| compound | system | functional | remark | isotropic ²⁹Si hyperfine coupling a [MHz] | axial ²⁹Si hyperfine coupling b (A∥ = a + 2b) [MHz] |
|---|---|---|---|---|---|
| diamond cubic Si | tin-vacancy complex (SnSi–VSi), charge 0, spin 1, about D3d symmetry, nucleus: Si with 4 Si at 2.36 to 2.39 Å, 3.92 Å from the atom with the most spin, mean of 6 alike | r2SCAN on HSE06 geometries | the ground state is unsure; the isotropic part lacks core polarization | -4.77 | -0.96 |
| 4H-SiC | silicon-site iron (FeSi), 4H polytype, charge +2, spin 1, on the hexagonal site of Si, about C3v symmetry, nucleus: Si with 4 C at 1.87 to 1.92 Å, 3.11 Å from the atom with the most spin, mean of 9 alike | DD-PBE0 on HSE06 geometries | may be spin-contaminated; the isotropic part lacks core polarization | -11.6 | -1.35 |